Computed values

1. HfZrTi4N6 [P3m1], neutral N vacancy (site 5 of 6), 48-atom cell: HISS average DOS within approximately ±0.4 eV of the Fermi level 0.307 states/eV per atom
2. TaRu3B [Pm-3m], neutral Ta vacancy, cell size N_atoms = 35: r2SCAN average DOS within approximately ±0.4 eV of the Fermi level 0.479 states/eV per atom
3. W3Cr2N5 [P-6m2], neutral W vacancy (site 1 of 2), 40-atom cell: rMS-RPBEl average DOS within approximately ±0.4 eV of the Fermi level 0.632 states/eV per atom
4. Mg3La4 [P2/m], neutral antisite La on the Mg sublattice, cell size N_atoms = 28: r2SCAN average DOS within approximately ±0.4 eV of the Fermi level 1.235 states/eV per atom
5. Sc4PtAu3 [Pmmm], neutral Au-on-Sc antisite (next to 6 Au, 2 Pt and 6 Sc), 32-atom cell: r2SCAN average DOS within approximately ±0.4 eV of the Fermi level 0.595 states/eV per atom
6. ScZr2Al [P4/mmm]: PBEsol average DOS within approximately ±0.4 eV of the Fermi level 0.938 states/eV per atom
7. Fe6Al2B [P-62m], neutral N interstitial, 27-atom cell: PBEsol average DOS within approximately ±0.4 eV of the Fermi level 0.723 states/eV per atom, spin polarization around the Fermi energy -33.68 %, M_tot per cell 35.62 Bohr magnetons, largest single-site spin moment (m_max) 2.280 Bohr magnetons
8. Pd2AsTe [P2_1/c]: PBEsol average DOS within approximately ±0.4 eV of the Fermi level 0.470 states/eV per atom
9. Pt4CuAl3 [C2/m]: BEEF-vdW average DOS within approximately ±0.4 eV of the Fermi level 0.271 states/eV per atom
10. CaNb3O6 [Immm], Cl incorporated on the O sublattice (site 3 of 3), 1 of 24 replaced: r2SCAN average DOS within approximately ±0.4 eV of the Fermi level 0.312 states/eV per atom
11. PuCoAl [P-62m], In substituting for Al, 11.1% In: GAM (remark: doubtful) average DOS within approximately ±0.4 eV of the Fermi level 2.105 states/eV per atom, spin polarization around the Fermi energy 69.66 %, M_tot per cell 43.16 Bohr magnetons, largest single-site spin moment (m_max) 5.334 Bohr magnetons
12. Y2Pd4ZnSi3 [P-4m2], neutral Si vacancy (5-fold site), cell size N_atoms = 30: r2SCAN average DOS within approximately ±0.4 eV of the Fermi level 0.491 states/eV per atom
13. Zr4Ti3N7 [P-1], neutral antisite Zr on the Ti sublattice (site 1 of 2), cell size N_atoms = 28: rMS-RPBEl average DOS within approximately ±0.4 eV of the Fermi level 0.365 states/eV per atom
14. CaLa2Cu2Al7 [C2/m], neutral Cu-on-La antisite, 36-atom cell: HSE06 average DOS within approximately ±0.4 eV of the Fermi level 0.335 states/eV per atom
15. RuCo5Cu2 [P-6m2], Mn incorporated on the Co sublattice (site 2 of 3), 20% Mn substitution: PBEsol (remark: doubtful) average DOS within approximately ±0.4 eV of the Fermi level 1.146 states/eV per atom, spin polarization around the Fermi energy -15.06 %, M_tot per cell 4.876 Bohr magnetons, largest single-site spin moment (m_max) 1.601 Bohr magnetons
16. enargite-type Cu3SbS4, Au incorporated on the Sb sublattice, 1 of 4 replaced: optB88-vdW average DOS within approximately ±0.4 eV of the Fermi level 0.425 states/eV per atom
17. V2Co5Ni [I4/mmm]: BEEF-vdW (remark: doubtful) average DOS within approximately ±0.4 eV of the Fermi level 0.902 states/eV per atom, spin polarization around the Fermi energy -37.16 %, largest single-site spin moment (m_max) 0.741 Bohr magnetons
18. LaTi7Ni4 [Imm2], far pair: HISS average DOS within approximately ±0.4 eV of the Fermi level 0.798 states/eV per atom
19. Nb3AsSe3 [P6_3/m], Pb incorporated on the As sublattice, 1 of 4 replaced: PBEsol average DOS within approximately ±0.4 eV of the Fermi level 0.452 states/eV per atom
20. VSn4S5Se5 [P3m1], neutral Li interstitial, 45-atom cell: LDA average DOS within approximately ±0.4 eV of the Fermi level 0.324 states/eV per atom, spin polarization around the Fermi energy 47.44 %
21. zirconium monotelluride [P-6m2], Ca incorporated on the Zr sublattice, 5.56% Ca substitution: v2-sregTM average DOS within approximately ±0.4 eV of the Fermi level 0.428 states/eV per atom
22. TiRhPdCu [Pmmm], Ta incorporated on the Ti sublattice, 1 of 8 replaced: PBEsol average DOS within approximately ±0.4 eV of the Fermi level 0.533 states/eV per atom
23. CoAl6Si2 [P31m], neutral Si vacancy, 27-atom cell: SCAN+rVV10 average DOS within approximately ±0.4 eV of the Fermi level 0.310 states/eV per atom
24. PdAg3 [Pmmn]: HSE06 average DOS within approximately ±0.4 eV of the Fermi level 0.214 states/eV per atom
25. Ge3Si6C [Imm2]: GFN1-xTB (tight binding) average DOS within approximately ±0.4 eV of the Fermi level 0.089 states/eV per atom
26. Nb2Mo2C3 [C2/m], Sc incorporated on the Nb sublattice, 1 of 8 replaced: r2SCAN average DOS within approximately ±0.4 eV of the Fermi level 0.380 states/eV per atom
27. Pd7Sn [Fm-3m], Sb incorporated on the Sn sublattice, 1 of 4 replaced: r2SCAN average DOS within approximately ±0.4 eV of the Fermi level 1.076 states/eV per atom
28. Au12CuIn3 [P4/mmm], neutral antisite In on the Au sublattice (site 1 of 5), cell size N_atoms = 32: r2SCAN+SOC (remark: doubtful) average DOS within approximately ±0.4 eV of the Fermi level 0.336 states/eV per atom
29. HfAuAg [I4mm], neutral interstitial C, cell size N_atoms = 27: HSE06 average DOS within approximately ±0.4 eV of the Fermi level 0.320 states/eV per atom
30. SrPdNiSb2 [P4/nmm]: MS2 average DOS within approximately ±0.4 eV of the Fermi level 0.530 states/eV per atom
31. Ti2In5 [P4/mbm], Nb substituting for In (site 2 of 2), 10% Nb: MS-PBEl average DOS within approximately ±0.4 eV of the Fermi level 0.737 states/eV per atom
32. Pt4Pd5In4 [P-1], neutral antisite Pd on the Pt sublattice (site 1 of 2), cell size N_atoms = 26: PBEsol average DOS within approximately ±0.4 eV of the Fermi level 0.432 states/eV per atom